Q: What does RPBE give for Zn diffusion along the Σ13 (320)[001] symmetric tilt grain boundary in fcc Cu (remark: the same calculation in r2SCAN missed its lab check)?
A: The segregation energy from its most stable site in bulk Cu (negative if bound) is -0.16 eV.